DFT results

| compound | symmetry | functional | ρ_calc [g/cm³] | signed distance to the hull of all other phases (positive above) [meV atom⁻¹] | cohesive energy per atom [eV/atom] | expt. |
|---|---|---|---|---|---|---|
| orthorhombic BVO | Cmc2_1, no. 36 | DFT (r2SCAN) | 7.10 | 102 | 5.07 | BiVO4 (pucherite, Pbcn): density 6.63 g/cm³ (calculated from unit cell, X-ray) |